Relaxed structures from a DFT study of an O vacancy holding one H in amorphous In-Ta oxide (In:Ta = 5:1)

They can include metastable forms and reference structures, such as a clean host or a free molecule. Learned potentials proposed many of the starting structures, and made any amorphous part.

A periodic cell (In50O100Ta10), relaxed in r2SCAN:
160
Lattice="12.7856 0 0 0 12.7856 0 0 0 12.7856" pbc="T T T"
In 7.46 3.252 0.047
Ta 3.955 8.827 0.005
O 10.927 8.487 0.068
In 0.273 8.653 0.242
O 7.683 8.801 0.258
O 5.37 9.965 0.412
O 12.589 6.445 0.519
O 2.66 10.202 0.545
O 1.875 12.722 0.559
O 9.185 1.896 0.787
Ta 10.513 6.553 0.788
Ta 4.905 5.86 0.938
In 9.454 9.748 0.883
O 3.037 2.561 1.004
In 11.151 2.766 1.048
O 10.428 4.74 1.067
In 4.9 1.67 1.314
In 11.965 11.856 1.278
O 6.662 6.479 1.375
O 3.954 7.48 1.421
O 12.436 1.084 1.597
O 4.537 12.408 1.698
O 1.462 4.923 1.756
O 6.744 2.724 1.937
In 6.314 11.294 1.891
O 9.263 7.506 1.997
Ta 2.617 11.69 2
O 0.896 8.25 2.156
O 10.856 10.464 2.31
In 7.28 8.144 2.443
O 4.592 4.825 2.49
O 8.067 10.305 2.468
Ta 0.559 6.354 2.631
O 11.452 6.869 2.62
O 0.819 11.193 2.681
In 2.714 3.531 2.831
In 8.608 2.291 2.919
O 10.635 2.817 3.125
O 2.488 0.368 3.207
O 4.395 2.185 3.264
O 5.71 9.221 3.258
O 3.424 10.392 3.268
O 8.26 0.341 3.468
In 0.408 0.774 3.685
O 2.207 6.772 3.667
In 2.1 8.88 3.72
In 9.501 11.383 3.659
O 1.048 2.756 4.003
In 10.151 7.726 4.01
In 5.669 3.606 4.056
O 5.874 11.766 4.112
O 0.014 5.486 4.211
O 11.376 12.479 4.175
O 7.674 3.51 4.414
In 4.217 0.482 4.474
O 8.03 7.613 4.469
In 11.816 3.637 4.624
O 10.39 9.657 4.724
Ta 4.935 10.08 4.731
In 12.4 10.609 4.739
O 3.558 4.153 4.874
In 3.646 6.249 5.025
O 5.681 6.365 5.092
O 0.695 8.882 5.212
O 3.667 8.588 5.302
O 0.99 12.294 5.339
In 7.359 0.266 5.388
O 5.722 1.621 5.492
O 3.881 11.479 5.716
O 9.011 11.717 5.744
O 11.035 7.183 5.796
O 2.976 1.276 6.037
O 11.828 2.012 6.038
In 2.048 3.133 6.038
O 10.234 4.333 6.013
O 6.239 9.361 6.009
Ta 6.963 7.368 6.09
In 10.732 0.306 6.194
In 0.188 6.451 6.214
In 8.316 3.496 6.41
O 0.376 4.245 6.4
O 8.757 1.437 6.616
O 7.851 5.689 6.737
O 2.304 6.392 6.676
O 11.632 11.107 6.729
In 9.811 9.941 6.754
Ta 2.173 12.38 6.817
O 8.541 8.221 7.117
In 9.853 6.225 7.194
In 2.64 8.567 7.178
O 1.898 10.547 7.294
O 6.521 3.339 7.528
O 6.573 12.68 7.451
In 5.202 1.633 7.557
In 11.501 3.544 7.568
O 5.909 7.101 7.792
In 6.317 10.63 7.881
O 2.712 3.293 8.044
O 11.879 5.77 7.964
O 1.071 0.38 8.164
O 0.71 8.223 8.235
O 4.532 9.598 8.209
O 3.716 12.763 8.167
In 12.759 10.236 8.3
O 8.369 10.726 8.263
O 10.579 0.511 8.364
In 8.485 0.178 8.46
In 6.389 5.131 8.482
O 9.569 4.114 8.646
In 2.713 5.289 8.676
O 10.857 9.174 8.66
O 3.151 7.372 8.968
O 12.346 2.574 9.197
O 9.666 6.838 9.285
In 8.787 8.758 9.287
In 2.631 1.458 9.48
In 11.785 7.182 9.46
In 3.789 11.039 9.546
O 4.85 1.999 9.622
O 4.612 5.122 9.6
In 5.05 7.843 9.64
Ta 11.937 0.669 9.756
O 12.027 11.526 9.825
O 1.743 10.433 9.9
O 5.927 11.277 10.031
O 7.515 5.641 10.152
In 1.805 8.334 10.22
Ta 9.362 4.985 10.334
O 1.293 5.644 10.311
O 6.922 8.494 10.274
O 7.858 0.685 10.358
In 0.073 3.958 10.592
O 11.26 5.298 10.709
In 5.756 0.451 10.846
O 12.556 8.506 10.843
O 0.838 0.737 10.875
O 2.379 2.979 10.94
O 3.894 9.262 10.898
O 3.516 12.63 10.931
O 9.078 10.003 10.958
O 10.828 0.999 11.139
In 4.474 3.673 11.148
In 11.113 10.183 11.144
O 8.879 3.552 11.405
In 6.992 10.24 11.602
In 1.663 11.634 11.586
In 7.225 6.956 11.969
O 5.115 7.294 11.957
In 8.982 0.337 12.11
O 9.221 6.359 12.093
O 5.684 2.065 12.196
O 2.099 7.769 12.239
O 6.048 4.745 12.412
O 3.56 5.057 12.543
In 1.63 5.675 12.469
O 12.78 10.682 12.497
O 12.764 3.321 12.558
In 1.482 1.886 12.655
O 7.122 12.1 12.74
O 10.225 11.589 12.758

A periodic cell (HIn50O99Ta10, charge +1), relaxed in r2SCAN:
160
Lattice="12.7856 0 0 0 12.7856 0 0 0 12.7856" pbc="T T T"
O 10.958 8.671 0.057
Ta 4.203 8.813 0.125
O 12.403 6.423 0.224
In 0.3 8.575 0.281
O 2.929 10.247 0.49
O 9.102 1.791 0.647
Ta 10.502 6.521 0.615
In 9.249 9.668 0.582
O 1.753 12.564 0.722
In 11.066 2.889 0.805
O 10.018 4.785 0.82
Ta 4.917 5.75 1.008
O 10.031 11.681 1.027
In 12.098 12.188 0.996
O 3.061 2.49 1.177
O 5.562 9.544 1.182
O 12.567 1.39 1.355
In 4.982 1.785 1.445
O 6.684 6.497 1.356
O 4.013 7.348 1.447
O 9.254 7.638 1.746
O 6.785 2.864 1.909
O 1.444 4.989 1.941
In 6.465 11.48 1.926
O 4.613 12.469 1.855
Ta 2.768 11.578 2.064
O 0.771 8.061 2.235
O 8.071 10.166 2.335
In 7.121 8.196 2.424
O 4.594 4.75 2.542
O 11.378 6.471 2.581
In 8.602 2.303 2.833
O 10.545 3.093 2.861
Ta 0.53 6.253 2.915
O 1.316 10.609 2.864
In 2.723 3.511 2.95
O 11.79 11.976 3.106
O 8.049 0.288 3.187
O 3.821 10.167 3.198
In 9.611 11.587 3.171
O 2.408 0.233 3.256
O 4.471 2.226 3.424
In 0.339 0.824 3.707
In 10.136 7.661 3.742
In 2.223 8.819 3.685
O 2.226 6.748 3.826
O 1.025 2.794 3.988
O 10.47 9.727 4.017
O 5.81 8.399 4.069
O 6.031 11.5 4.148
In 5.654 3.761 4.293
O 8.13 7.417 4.325
In 4.121 0.487 4.529
O 7.633 3.203 4.504
In 12.502 10.505 4.512
In 11.7 3.49 4.595
O 0.023 5.503 4.592
O 11.373 1.349 4.794
Ta 4.939 10.069 4.835
O 3.437 4.139 4.984
O 5.668 5.904 5.097
In 3.629 6.238 5.241
O 0.709 8.793 5.168
In 7.413 0.21 5.311
O 9.161 11.756 5.289
O 0.789 12.212 5.377
O 3.614 8.547 5.473
O 5.681 1.377 5.569
O 10.934 7.591 5.709
O 3.808 11.415 5.703
Ta 6.793 7.44 5.764
O 2.767 1.205 5.992
O 10.225 4.264 5.974
In 1.957 3.13 6.129
In 9.619 9.852 6.092
In 0.211 6.96 6.217
O 6.284 9.449 6.161
In 10.72 0.204 6.291
O 12.741 3.175 6.437
In 8.334 3.421 6.457
O 11.458 10.855 6.467
O 7.788 5.723 6.574
O 8.819 1.32 6.679
O 2.257 6.308 6.84
In 9.79 6.266 6.822
O 8.479 8.234 6.801
Ta 2.015 12.395 6.862
O 6.445 3.332 7.385
In 2.783 8.645 7.377
O 1.815 10.548 7.38
O 6.711 12.547 7.408
O 5.776 7.143 7.537
In 5.376 1.467 7.627
O 11.932 5.824 7.671
In 11.395 3.762 7.812
In 6.481 10.495 7.98
O 8.647 10.714 7.999
O 0.858 0.344 8.14
O 2.56 3.27 8.139
O 0.665 8.177 8.139
In 12.611 10.118 8.063
O 3.589 0.005 8.191
In 6.319 5.205 8.209
O 4.525 9.619 8.3
O 10.69 0.332 8.391
In 8.545 0.085 8.544
O 9.361 4.059 8.489
In 2.676 5.27 8.761
O 9.689 6.797 8.903
In 8.892 8.718 8.899
O 3.22 7.403 9.112
O 10.924 9.119 9.051
O 12.153 2.479 9.336
In 11.823 7.05 9.394
O 4.65 5.1 9.508
In 2.778 1.494 9.562
O 5.002 1.971 9.609
In 5.189 7.851 9.629
O 6.999 8.961 9.604
In 3.942 11.106 9.625
O 12.362 11.347 9.721
Ta 12.099 0.495 9.765
O 7.415 5.918 9.928
O 6.07 11.538 9.858
Ta 9.207 5.101 10.116
O 2.11 10.216 10.158
O 11.166 5.203 10.314
O 1.209 5.606 10.305
In 1.789 8.173 10.324
O 8.002 0.718 10.427
In 12.683 3.874 10.749
O 0.966 0.723 10.905
O 12.621 8.305 10.895
In 5.876 0.524 10.954
In 11.253 10.033 10.998
O 3.622 12.657 11.027
O 2.627 2.896 11.054
In 4.593 3.717 11.12
O 8.672 3.739 11.2
O 4.713 9.622 11.209
O 11.049 0.326 11.283
O 9.255 10.684 11.348
In 6.888 10.266 11.354
In 1.81 11.576 11.659
H 11.167 2.835 11.8
O 9.346 6.515 11.763
O 5.152 7.282 11.838
In 7.227 6.715 12.015
In 9.063 0.028 12.143
O 5.693 2.116 12.264
O 2.224 7.783 12.349
O 6.149 4.776 12.381
In 1.621 5.582 12.543
O 7.626 8.722 12.492
O 12.774 10.676 12.501
O 3.604 5.029 12.581
In 1.552 1.907 12.743
O 0.511 3.75 12.665
O 6.985 12.019 12.674
In 7.545 3.175 12.783

A periodic cell (HIn50O99Ta10, charge +1), relaxed in HSE06:
160
Lattice="12.7856 0 0 0 12.7856 0 0 0 12.7856" pbc="T T T"
O 10.965 8.668 0.061
Ta 4.184 8.792 0.105
O 12.442 6.443 0.258
In 0.311 8.582 0.264
O 2.949 10.242 0.5
O 9.089 1.782 0.635
Ta 10.527 6.535 0.629
In 9.251 9.66 0.579
O 1.779 12.566 0.719
In 11.043 2.849 0.81
O 10.125 4.793 0.858
Ta 4.917 5.751 0.97
O 10.055 11.667 1.052
In 12.122 12.168 1.066
O 12.547 1.381 1.207
O 3.053 2.47 1.199
O 5.552 9.502 1.169
O 6.672 6.51 1.343
O 4.003 7.333 1.414
In 4.972 1.779 1.458
O 9.248 7.636 1.747
O 4.615 12.464 1.84
O 6.787 2.854 1.894
O 1.459 5 1.928
In 6.402 11.394 1.879
Ta 2.767 11.572 2.058
O 0.813 8.086 2.202
O 8.058 10.162 2.312
In 7.127 8.175 2.444
O 4.599 4.753 2.505
O 11.391 6.554 2.57
In 8.582 2.323 2.849
O 1.3 10.628 2.84
O 10.549 3.015 2.891
In 2.705 3.509 2.943
Ta 0.545 6.285 2.868
O 3.805 10.168 3.21
In 9.587 11.586 3.17
O 11.786 12.03 3.163
O 2.434 0.218 3.268
O 8.11 0.332 3.262
O 4.487 2.24 3.442
In 10.12 7.667 3.747
In 2.206 8.841 3.695
O 2.224 6.771 3.804
In 0.409 0.78 3.854
O 1.019 2.771 3.963
O 10.455 9.733 4.012
O 5.824 8.404 4.084
O 6.058 11.457 4.116
In 5.655 3.837 4.202
O 8.12 7.411 4.325
O 7.6 3.258 4.494
O 0.009 5.541 4.53
In 12.475 10.487 4.514
In 4.096 0.521 4.563
In 11.733 3.493 4.591
Ta 4.942 10.079 4.835
O 11.519 1.377 4.971
O 3.415 4.159 4.953
O 5.638 5.925 5.102
O 0.674 8.772 5.141
In 3.598 6.25 5.231
In 7.406 0.187 5.318
O 9.151 11.733 5.299
O 0.837 12.1 5.374
O 3.598 8.558 5.471
O 5.674 1.329 5.608
O 10.905 7.572 5.701
O 3.848 11.425 5.706
Ta 6.783 7.446 5.769
O 2.685 1.189 5.975
O 10.223 4.241 5.976
In 1.999 3.145 6.148
In 9.613 9.845 6.09
In 0.19 6.94 6.196
O 6.258 9.445 6.178
In 10.669 0.18 6.299
O 0.032 3.399 6.42
In 8.335 3.418 6.435
O 11.442 10.835 6.473
O 7.783 5.735 6.566
O 8.793 1.313 6.662
O 2.248 6.319 6.841
In 9.777 6.257 6.829
O 8.468 8.25 6.787
Ta 2.005 12.371 6.894
O 6.513 3.332 7.446
In 2.776 8.632 7.374
O 1.813 10.528 7.406
O 6.728 12.537 7.435
O 5.788 7.138 7.549
In 5.461 1.484 7.652
O 11.892 5.863 7.668
In 11.409 3.783 7.79
In 6.472 10.492 7.988
O 8.634 10.708 8.007
O 0.776 0.303 8.079
O 2.6 3.26 8.148
O 0.649 8.188 8.141
In 12.596 10.125 8.07
In 6.333 5.214 8.221
O 3.536 12.78 8.206
O 4.512 9.619 8.31
O 10.662 0.33 8.383
O 9.399 4.089 8.507
In 8.546 0.067 8.564
In 2.676 5.259 8.774
O 9.662 6.812 8.905
In 8.882 8.723 8.881
O 3.214 7.399 9.116
O 10.908 9.126 9.07
O 12.152 2.498 9.307
In 11.797 7.086 9.378
O 4.651 5.063 9.492
In 2.829 1.493 9.58
O 5.035 1.931 9.606
In 5.179 7.873 9.621
O 6.996 8.962 9.594
In 3.932 11.095 9.635
Ta 12.089 0.508 9.739
O 12.34 11.353 9.721
O 7.418 5.913 9.941
O 6.053 11.521 9.866
Ta 9.206 5.115 10.129
O 2.11 10.225 10.19
O 11.157 5.274 10.338
O 1.209 5.561 10.296
In 1.778 8.191 10.303
O 7.992 0.679 10.442
In 12.59 3.883 10.767
O 0.973 0.723 10.854
O 12.621 8.311 10.889
In 5.876 0.497 10.972
In 11.262 10.044 11.007
O 3.633 12.636 11.028
O 2.708 2.84 11.091
In 4.615 3.715 11.121
O 11.014 0.371 11.218
O 8.671 3.755 11.211
O 4.714 9.595 11.2
In 6.885 10.256 11.344
O 9.283 10.696 11.378
In 1.794 11.602 11.654
H 11.132 2.886 11.787
O 9.334 6.494 11.805
O 5.16 7.268 11.828
In 7.232 6.724 12.02
In 9.078 0.013 12.149
O 5.694 2.091 12.272
O 2.232 7.795 12.313
O 6.15 4.761 12.38
In 1.624 5.573 12.504
O 7.644 8.728 12.459
O 12.775 10.689 12.519
O 0.544 3.754 12.624
O 3.603 5.035 12.557
In 1.555 1.914 12.732
O 6.984 11.985 12.671
In 7.53 3.139 12.761

A periodic cell (HIn50O99Ta10, charge +1), relaxed in r2SCAN:
160
Lattice="12.7856 0 0 0 12.7856 0 0 0 12.7856" pbc="T T T"
In 7.564 3.218 0.032
O 10.98 8.632 0.08
Ta 4.194 8.874 0.091
O 12.45 6.437 0.208
In 0.356 8.565 0.262
O 3.11 10.502 0.464
Ta 10.533 6.537 0.601
In 9.267 9.655 0.624
O 9.244 1.854 0.661
O 10.191 4.747 0.728
O 1.649 12.602 0.707
Ta 4.805 5.822 1.006
In 12.09 12.168 0.995
O 3.031 2.525 1.107
In 11.123 2.926 1.056
O 10.008 11.651 1.084
O 5.555 9.636 1.189
O 12.509 1.397 1.446
In 4.972 1.808 1.419
O 6.623 6.506 1.354
O 4.01 7.464 1.486
O 1.296 4.881 1.84
O 9.243 7.624 1.759
O 6.819 2.874 1.922
In 6.426 11.49 1.96
O 4.619 12.538 2.003
Ta 2.709 11.596 2.088
O 0.813 8.015 2.211
In 7.094 8.241 2.333
O 8.051 10.203 2.37
O 4.538 4.781 2.514
O 11.372 6.506 2.559
O 1.239 10.597 2.753
In 8.567 2.337 2.928
In 2.707 3.518 2.915
Ta 0.512 6.213 2.862
O 10.429 3.265 2.991
O 11.764 11.987 3.115
O 2.36 0.283 3.23
O 7.985 0.328 3.24
In 9.577 11.631 3.211
O 3.698 10.27 3.288
O 4.458 2.248 3.361
In 2.224 8.785 3.633
In 0.314 0.855 3.732
O 2.213 6.696 3.838
In 10.083 7.679 3.752
O 5.669 8.582 3.828
O 1.009 2.834 3.947
O 10.422 9.757 4.047
O 8.032 7.553 4.342
O 5.914 11.566 4.303
In 4.198 0.457 4.405
In 5.615 3.71 4.356
In 12.473 10.515 4.499
O 7.623 3.282 4.59
In 11.706 3.515 4.628
O 0.008 5.494 4.552
O 11.283 1.363 4.731
Ta 4.978 9.942 4.839
O 3.516 4.123 4.945
O 0.745 8.835 5.136
O 5.64 6.013 5.161
O 9.115 11.828 5.321
In 7.355 0.298 5.4
In 3.556 6.197 5.352
O 0.754 12.226 5.362
O 3.611 8.508 5.545
O 5.612 1.516 5.569
O 10.988 7.569 5.632
O 3.653 11.45 5.727
O 2.751 1.231 5.839
Ta 6.892 7.303 5.911
O 10.302 4.335 6.047
In 2.008 3.192 6.143
In 9.572 9.929 6.101
In 0.268 6.967 6.186
O 6.34 9.368 6.155
In 10.707 0.263 6.297
O 12.777 3.009 6.378
In 8.406 3.506 6.54
O 11.425 10.901 6.477
O 7.899 5.783 6.586
O 8.825 1.387 6.715
Ta 2.191 12.36 6.658
O 2.086 5.783 6.817
In 9.901 6.362 6.922
O 8.611 8.262 6.891
O 6.482 3.456 7.425
In 2.794 8.877 7.426
O 1.695 10.654 7.426
O 6.649 12.674 7.434
In 5.118 1.782 7.591
O 11.916 5.984 7.692
O 5.887 7.131 7.683
In 11.644 3.907 7.789
O 3.14 3.009 7.945
In 6.537 10.598 7.948
O 0.758 8.164 8.023
In 12.559 10.013 8.006
O 8.674 10.814 8.027
O 0.782 0.444 8.053
O 3.475 0.067 8.203
O 4.586 9.805 8.232
O 10.731 0.499 8.435
In 6.142 5.183 8.428
O 9.512 4.075 8.543
In 8.514 0.2 8.557
In 2.396 4.961 8.855
O 3.298 7.506 8.944
O 0.589 3.732 9.013
O 9.736 6.811 9.048
In 8.944 8.76 8.964
O 10.966 9.106 9.079
Ta 12.38 0.37 9.46
In 2.843 1.548 9.641
O 4.419 5.066 9.59
In 11.991 6.91 9.573
In 5.189 8.006 9.602
O 7.041 9.029 9.618
In 3.985 11.214 9.634
O 5.054 2.025 9.682
O 12.331 11.323 9.698
O 6.127 11.597 9.881
O 7.399 5.875 9.996
Ta 9.243 5.111 10.143
O 2.167 10.248 10.115
In 1.925 8.138 10.332
O 1.293 6.045 10.379
O 8.091 0.757 10.491
O 11.175 5.151 10.525
In 12.06 3.196 10.563
O 0.997 0.708 10.835
In 5.955 0.586 10.946
O 12.708 8.382 10.882
In 11.275 9.989 11.032
O 2.575 2.997 11.108
O 3.644 12.734 11.06
O 8.692 3.736 11.238
In 4.545 3.757 11.232
O 4.76 9.673 11.162
In 6.91 10.299 11.383
O 9.282 10.655 11.382
O 11.159 0.197 11.573
H 11.207 1.17 11.598
In 1.87 11.532 11.691
O 9.293 6.526 11.842
O 5.13 7.337 11.847
In 7.182 6.73 12.034
In 9.053 12.779 12.23
O 5.732 2.134 12.297
In 1.356 5.211 12.345
O 6.056 4.786 12.422
O 2.35 8.18 12.377
O 0.091 3.481 12.494
O 0.005 10.656 12.499
O 3.428 5.152 12.615
O 7.609 8.741 12.555
In 1.493 1.865 12.74
O 7.005 12.059 12.711

A periodic cell (HIn50O99Ta10, charge +1), relaxed in HSE06:
160
Lattice="12.7856 0 0 0 12.7856 0 0 0 12.7856" pbc="T T T"
In 7.473 3.15 0.035
Ta 4.102 8.825 0.102
O 11.001 8.648 0.248
In 0.377 8.732 0.34
O 2.87 10.332 0.474
O 12.223 1.269 0.564
O 12.576 6.544 0.558
In 9.295 9.73 0.62
O 9.099 1.844 0.653
Ta 10.556 6.616 0.719
O 1.708 12.725 0.667
O 10.41 4.788 0.828
In 11.028 2.867 0.957
Ta 4.849 5.778 1.014
O 5.454 9.708 1.032
O 2.917 2.575 1.091
O 10.117 11.697 1.099
In 4.788 1.766 1.382
O 6.636 6.496 1.385
In 12.243 12.095 1.355
O 4.027 7.412 1.457
O 4.513 12.48 1.727
O 9.199 7.595 1.831
O 1.417 4.99 1.863
In 6.333 11.473 1.913
O 6.679 2.829 1.982
Ta 2.655 11.641 2.029
O 0.735 8.243 2.309
In 7.155 8.231 2.346
O 8.02 10.256 2.303
O 0.923 10.856 2.529
O 4.556 4.773 2.554
O 11.302 6.61 2.647
Ta 0.488 6.359 2.733
In 8.496 2.306 2.884
In 2.543 3.463 2.941
O 10.457 2.929 2.981
In 9.498 11.636 3.184
O 2.388 0.236 3.282
O 7.967 0.329 3.253
O 4.289 2.172 3.347
O 3.451 10.354 3.3
O 0.666 2.662 3.378
O 11.586 12.231 3.399
O 5.653 8.909 3.578
O 2.194 6.82 3.718
In 2.084 8.895 3.795
In 10.01 7.644 3.871
In 5.63 3.55 4.106
O 10.337 9.727 4.06
O 5.776 11.694 4.165
In 0.561 0.824 4.31
O -0.001 5.59 4.388
O 7.951 7.657 4.369
O 7.628 3.344 4.531
In 11.795 3.526 4.494
In 12.307 10.49 4.485
In 4.084 0.488 4.562
Ta 4.937 10.008 4.798
O 3.427 4.098 4.947
In 3.548 6.186 5.094
O 5.579 6.303 5.15
O 0.556 8.801 5.205
In 7.274 0.226 5.339
O 9.019 11.776 5.303
O 11.699 1.509 5.398
O 3.575 8.679 5.432
O 0.837 11.839 5.386
O 5.634 1.545 5.515
O 10.876 7.413 5.744
O 2.349 1.133 5.782
O 3.723 11.514 5.804
Ta 6.93 7.299 6.009
O 0.376 3.633 6.077
O 10.387 4.132 6.08
O 6.248 9.411 6.105
In 9.46 9.912 6.117
In 0.185 6.839 6.151
In 10.563 0.176 6.3
In 2.258 3.145 6.523
In 8.457 3.421 6.475
O 7.934 5.757 6.512
O 11.309 10.849 6.49
O 8.719 1.303 6.677
O 2.321 6.482 6.776
Ta 2.16 12.186 6.803
O 8.531 8.297 6.939
In 9.941 6.099 7.054
In 2.789 8.602 7.377
O 1.729 10.433 7.43
O 6.587 12.621 7.424
O 6.655 3.448 7.484
In 5.489 1.736 7.646
In 11.872 3.574 7.656
O 11.981 5.804 7.722
O 5.973 7.092 7.793
O 0.665 0.313 7.944
O 3.636 2.568 7.851
In 12.518 9.976 7.946
In 6.436 10.528 7.986
O 8.555 10.788 8.033
O 0.638 8.117 8.236
O 4.539 9.637 8.287
O 3.335 12.603 8.297
O 10.611 0.383 8.421
O 1.467 3.91 8.511
In 6.419 5.157 8.501
In 8.463 0.115 8.575
O 9.239 4.269 8.553
In 2.691 5.476 8.848
In 8.906 8.754 8.98
O 9.744 6.847 9.066
O 10.912 9.166 9.104
O 3.257 7.496 9.159
Ta 12.279 0.337 9.417
In 11.879 7.026 9.478
In 3.064 1.464 9.607
O 4.617 5.057 9.562
O 12.352 11.3 9.636
In 5.226 7.907 9.698
O 7.037 9.002 9.709
In 3.929 11.055 9.7
O 5.242 1.925 9.751
O 6.057 11.508 9.914
O 7.476 5.939 10.124
In 0.114 3.88 10.184
Ta 9.318 5.098 10.231
O 2.072 10.248 10.22
O 1.224 5.92 10.421
In 1.744 8.206 10.364
O 8.056 0.682 10.487
O 11.237 5.223 10.488
O 0.924 0.771 10.698
In 5.973 0.475 11.042
O 2.683 2.872 11.029
O 12.572 8.334 11.003
In 11.298 10.04 11.035
O 11.05 0.569 11.114
O 3.638 12.653 11.066
In 4.587 3.721 11.198
O 4.666 9.57 11.161
O 8.744 3.761 11.351
O 9.36 10.7 11.431
In 6.805 10.24 11.463
In 1.783 11.646 11.673
H 11.594 0.86 11.892
O 5.172 7.303 11.883
O 9.35 6.536 11.955
In 7.24 6.738 12.104
In 9.151 0.022 12.168
O 0.266 3.683 12.244
O 5.686 2.083 12.337
O 6.083 4.745 12.449
O 2.246 7.94 12.383
In 1.475 5.465 12.502
O 12.73 10.769 12.499
In 1.44 1.96 12.603
O 3.521 5.106 12.578
O 7.639 8.759 12.624
O 7.028 12.022 12.693

A periodic cell (HIn50O99Ta10, charge +1), relaxed in r2SCAN:
160
Lattice="12.7856 0 0 0 12.7856 0 0 0 12.7856" pbc="T T T"
In 7.471 3.214 0.027
O 10.955 8.655 0.192
Ta 4.152 8.856 0.169
In 0.345 8.664 0.382
O 12.51 6.51 0.532
O 2.956 10.366 0.518
O 9.106 1.9 0.614
O 10.197 4.814 0.647
Ta 10.54 6.608 0.725
In 9.231 9.701 0.667
O 12.329 1.388 0.824
In 11.069 2.969 0.834
O 1.646 12.602 0.819
Ta 4.797 5.8 0.983
O 2.91 2.513 1.148
O 10.036 11.715 1.075
In 12.145 12.166 1.117
O 5.522 9.579 1.251
O 6.605 6.477 1.396
In 4.834 1.814 1.474
O 3.971 7.403 1.51
O 9.195 7.624 1.789
O 4.585 12.502 1.849
O 1.378 4.963 1.869
O 6.727 2.966 2.001
In 6.445 11.533 1.983
Ta 2.748 11.623 2.132
O 0.566 8.168 2.395
In 7.028 8.232 2.41
O 8.042 10.194 2.392
O 4.466 4.792 2.524
O 11.239 6.408 2.654
In 8.58 2.285 2.832
O 10.434 3.189 2.842
Ta 0.453 6.271 2.823
O 1.289 10.624 2.881
In 2.538 3.45 3.003
O 7.979 0.3 3.165
O 3.786 10.213 3.241
In 9.594 11.655 3.209
O 11.792 12.005 3.174
O 2.42 0.25 3.347
O 0.651 2.677 3.448
O 4.395 2.288 3.451
O 2.171 6.778 3.727
In 2.172 8.85 3.748
In 10.056 7.677 3.792
In 5.781 3.829 3.968
O 10.39 9.747 4.039
In 0.398 0.767 4.118
O 5.781 8.411 4.103
O 5.966 11.571 4.194
O 8.066 7.384 4.326
O 7.665 3.201 4.518
In 11.686 3.444 4.502
O 0.01 5.485 4.508
In 12.409 10.43 4.526
In 4.082 0.565 4.653
O 11.198 1.285 4.756
Ta 4.898 10.098 4.88
O 3.086 4.131 4.976
O 5.622 5.86 5.069
In 3.563 6.168 5.127
O 0.695 8.809 5.281
O 9.055 11.787 5.297
In 7.321 0.244 5.36
O 3.595 8.601 5.454
O 0.713 11.997 5.47
O 5.654 1.478 5.618
O 10.94 7.559 5.685
Ta 6.747 7.429 5.757
O 3.781 11.421 5.784
O 2.457 1.107 5.894
O 10.317 4.16 6.089
In 9.469 9.901 6.099
O 0.059 2.889 6.189
In 0.223 6.911 6.177
O 6.283 9.472 6.174
In 10.633 0.215 6.334
In 8.375 3.421 6.443
In 2.081 3.128 6.535
O 11.317 10.834 6.513
O 7.822 5.686 6.568
O 8.755 1.308 6.721
In 9.843 6.204 6.795
O 2.325 6.496 6.798
O 8.466 8.205 6.784
Ta 1.978 12.329 6.97
In 2.772 8.646 7.371
O 5.824 7.137 7.55
O 1.715 10.48 7.456
O 6.614 12.616 7.475
O 11.887 5.828 7.617
In 5.375 1.724 7.704
O 6.724 3.327 7.694
In 11.764 3.672 7.746
O 3.519 2.666 7.943
In 12.501 9.986 7.998
In 6.428 10.549 8.002
O 8.59 10.718 8.031
O 0.69 0.332 8.109
O 0.619 8.112 8.227
O 1.286 4.099 8.311
In 6.442 5.249 8.306
O 4.526 9.63 8.33
O 3.425 12.615 8.298
O 10.66 0.45 8.421
In 8.47 0.093 8.577
O 9.349 3.971 8.714
In 2.71 5.465 8.788
O 9.671 6.679 8.883
In 8.837 8.622 8.861
H 9.069 3.136 9.119
O 10.854 9.026 9.102
O 3.225 7.509 9.166
In 11.878 7.005 9.401
O 4.661 5.161 9.508
Ta 12.117 0.306 9.728
In 2.962 1.426 9.661
In 5.2 7.864 9.658
O 7.002 8.958 9.652
In 3.943 11.055 9.735
O 12.26 11.239 9.713
O 5.134 1.951 9.832
O 6.082 11.538 9.927
O 7.436 6.03 10.046
In 0.175 3.826 10.218
O 2.081 10.235 10.255
Ta 9.315 5.279 10.361
O 1.249 5.864 10.428
In 1.749 8.181 10.413
O 8.042 0.748 10.481
O 11.231 5.282 10.5
O 0.972 0.699 10.817
O 2.527 2.973 10.974
O 12.565 8.276 11.001
In 5.942 0.494 11.096
In 4.565 3.736 11.116
In 11.209 9.922 11.059
O 3.65 12.654 11.132
O 10.994 0.425 11.178
O 8.69 3.811 11.274
O 4.74 9.613 11.254
In 6.923 10.267 11.392
O 9.269 10.672 11.431
In 1.825 11.599 11.758
O 9.306 6.63 11.868
O 5.081 7.286 11.927
In 7.156 6.755 12.088
In 9.115 0.052 12.182
O 0.17 3.694 12.329
O 5.675 2.112 12.393
O 6.068 4.783 12.388
O 2.241 7.951 12.449
In 1.454 5.456 12.518
O 12.734 10.694 12.52
O 3.498 5.058 12.556
O 7.588 8.747 12.602
In 1.397 1.953 12.677
O 7.022 12.035 12.717
